Compound; Space group; Case; Theory; Result
FeSi-type chromium monosilicide; -; -; DFT (LDA); density of states within about 0.2 eV of the Fermi level 1.054 states/eV per atom
V₆CO₂; P-31m; -; DFT-r2SCAN; "density of states within about 0.2 eV of the Fermi level 0.765 states/eV per atom; shear modulus (Hill average) 93.62 GPa; Young's modulus (Hill average) 249.8 GPa; elastic constant C11 355.1 GPa; elastic constant C12 188.9 GPa; elastic constant C13 201.9 GPa"
WMoP₂As₂; Cm; -; DFT-r2SCAN; density of states within about 0.2 eV of the Fermi level 0.162 states/eV per atom
TaRu₂; P6₄22; -; WC; density of states within about 0.2 eV of the Fermi level 1.221 states/eV per atom
Pd₂CuSn₄; R-3m; -; WC; density of states within about 0.2 eV of the Fermi level 0.376 states/eV per atom
Sr2Ir4InGe3; P-4m2; on the lattice of Ca2Ir4InGe3; mBEEF; density of states within about 0.2 eV of the Fermi level 0.422 states/eV per atom
Co₄ZnIn₃; P4/mmm; -; DFT-PBEsol; "density of states within about 0.2 eV of the Fermi level 0.666 states/eV per atom; shear modulus (Hill average) 69.17 GPa; Young's modulus (Hill average) 181.6 GPa; elastic constant C11 214.1 GPa; elastic constant C12 132.2 GPa; elastic constant C13 136.7 GPa"
Ti2NiZn5; I4/mmm; +1% biaxial strain in the (110) plane, other dimensions held; r2SCAN+rVV10; "density of states within about 0.2 eV of the Fermi level 0.658 states/eV per atom; energy relative to the unstrained cell 2.285 meV/atom; mean in-plane stress, positive in tension 2.619 GPa"
LaYMn₄Si₄; Cmmm; -; mBEEF; "density of states within about 0.2 eV of the Fermi level 0.586 states/eV per atom; spin polarisation near the Fermi level -40.61 %; largest spin moment on one atom 2.512 μB"
Zr₂PdSi₂; Immm; at a pressure of 4.5 GPa; r2SCAN+rVV10; density of states within about 0.2 eV of the Fermi level 0.550 states/eV per atom
BaRh₂B₂; I4/mmm; -; DFT-r2SCAN; density of states within about 0.2 eV of the Fermi level 0.233 states/eV per atom
PbHgSTe; I-4m2; -; v2-sregTM; density of states within about 0.2 eV of the Fermi level 0.270 states/eV per atom
ZrCuGe₂; P4/nmm; -; DFT-PBEsol; density of states within about 0.2 eV of the Fermi level 0.422 states/eV per atom
Ni2In3; P-3m1; -1.5% uniaxial strain along [11-20]; DFT-r2SCAN; "density of states within about 0.2 eV of the Fermi level 0.311 states/eV per atom; energy relative to the unstrained cell 1.522 meV/atom; uniaxial stress, positive in tension -1.896 GPa"
Ta₇Cr; C2/m; -; DFT-r2SCAN; density of states within about 0.2 eV of the Fermi level 1.081 states/eV per atom
HfSb; P6₃/mmc; -; WC; density of states within about 0.2 eV of the Fermi level 0.374 states/eV per atom